Simulation summary

When Na2HgSiSe4 (I-42m) is calculated with PBEsol+D3(BJ), the formation energy is -0.58 eV/atom.

We ran r2SCAN on Y3Au2Zn (P4/mmm) and found that its density of states within about 0.4 eV of the Fermi level is 0.612 states/eV per atom.

We ran B1WC on orthorhombic AlIn2N4Y (Cmmm, #65) and found that its calculated smallest direct gap is 1.413 eV.

We ran PBEsol on tetragonal CrMo4Nb3 (P4/mmm, #123) and found that its density of states within about 0.2 eV of the Fermi level is 0.568 states/eV per atom, its shear modulus (Hill average) is 86.64 GPa, its Young's modulus (Hill average) is 231.9 GPa, its elastic constant C11 is 411.7 GPa, its elastic constant C12 is 150.9 GPa and its elastic constant C13 is 156.0 GPa.